DFT results

## KSn₂Ge₃ (space group Amm2)
DFT-r2SCAN results
volume: 28.5 Å³/atom

## (100)-oriented Rb₆Li₂Cu₄Te₃S₃ surface (space group Amm2)
DFT-r2SCAN results
remark: perhaps lowered by a distortion
surface energy: 0.25 J/m2

## ThPt₅Si (space group P4/mmm)
DFT-r2SCAN results
volume: 17.4 Å³/atom

## GdGaAl₂₂Ge₆O₄₈ (space group P1)
DFT-r2SCAN results
computed band gap: 4.32 eV